Calculated properties

With rev-vdW-DF2, we obtain for CCHCHCHC on O/Ru(0001) at an O precoverage of 9.8 atoms/nm² (surface cell area 1.02 nm²) a d_min(C–Ru), adsorbate C to surface Ru of 1.98 Å, a maximum C–C bond distance in the adsorbate of 1.41 Å and a d_max(C-H) within the adsorbate of 1.10 Å.